Compound & Symmetry & System & Functional & Remark & Result \\
\hline
Ga3NAs2 & Pmm2 & neutral As-on-Ga antisite (site 1 of 4), 24-atom cell & r²SCAN & doubtful: the result may have an error that comes from the set-up or the analysis & mean outward relaxation of the nearest neighbours around the defect 0.254 Å \\
Ti6Ga2N & P4/mmm & neutral Ga vacancy, 36-atom cell & r²SCAN & - & mean outward relaxation of the nearest neighbours around the defect 0.059 Å; greatest distance moved by any host atom 0.081 Å \\
Fe1 Na4 O3 & Cc & V_Na^0 (site 1 of 4), 32-site supercell & GGA-PBEsol & - & mean outward relaxation of the nearest neighbours around the defect 0.232 Å; greatest distance moved by any host atom 0.596 Å \\
NbWIrO9 & P3 & neutral O vacancy (next to 1 Nb and 1 W), 36-atom cell & r²SCAN & - & mean outward relaxation of the nearest neighbours around the defect 0.262 Å; greatest distance moved by any host atom 0.280 Å \\
Ba1 O6 Ru1 Sb1 & P312 & V_O^0, 27-site supercell & r²SCAN & - & mean outward relaxation of the nearest neighbours around the defect 0.192 Å; greatest distance moved by any host atom 0.246 Å \\
cotunnite-type MnF2 & - & V_F^0 (3-fold site), 24-site supercell & r²SCAN & not the ground state & mean outward relaxation of the nearest neighbours around the defect -0.085 Å; greatest distance moved by any host atom 0.201 Å \\
Al1 Ba2 O6 W1 & I4/mmm & V_O^0, 30-site supercell & r²SCAN & - & mean outward relaxation of the nearest neighbours around the defect 0.052 Å; greatest distance moved by any host atom 0.110 Å \\
Ag4 Au3 Sn2 & C2/m & V_Au^0 (next to 8 Ag and 4 Sn), 36-site supercell & r²SCAN & - & mean outward relaxation of the nearest neighbours around the defect -0.035 Å; greatest distance moved by any host atom 0.111 Å \\
Cd2 Mg3 O7 Zn2 & Cm & V_Zn^0 (site 1 of 2), 42-site supercell & r²SCAN & - & mean outward relaxation of the nearest neighbours around the defect 0.219 Å; greatest distance moved by any host atom 0.297 Å \\
SnZrCl6 & R-3 & neutral Zr vacancy, 32-atom cell & GGA-PBEsol & - & mean outward relaxation of the nearest neighbours around the defect 0.173 Å; greatest distance moved by any host atom 0.492 Å \\
Ge3 S1 Sn3 Te5 & P1 & V_Ge^0 (next to 2 S and 4 Te), 24-site supercell & GGA-PBEsol & - & mean outward relaxation of the nearest neighbours around the defect 0.065 Å; greatest distance moved by any host atom 0.352 Å \\
Ir1 Mg1 Pt1 Sc1 & P4mm & V_Ir^0, 32-site supercell & r²SCAN & - & mean outward relaxation of the nearest neighbours around the defect -0.020 Å; greatest distance moved by any host atom 0.079 Å \\